Simulation summary

PBEsol gives Pt₃RuNi₄ [No. 25] (remark: without LO-TO splitting) a highest phonon wavenumber at q = 0 (without LO–TO splitting) of 257 1/cm.
PET-MAD-S 1.6 (machine-learned potential) gives Ta₃W₂Mo₃ [No. 44] (remark: without LO-TO splitting) a highest phonon wavenumber at q = 0 (without LO–TO splitting) of 212 1/cm.
MACE-MPA-0 (machine-learned potential) gives SnB2ZrO6 [R-3] (remark: without LO-TO splitting) a highest phonon wavenumber at q = 0 (without LO–TO splitting) of 1163 1/cm.
PET-OMat-S (machine-learned potential) gives V₂MnAl [No. 131] (remark: without LO-TO splitting) a highest phonon wavenumber at q = 0 (without LO–TO splitting) of 415 1/cm.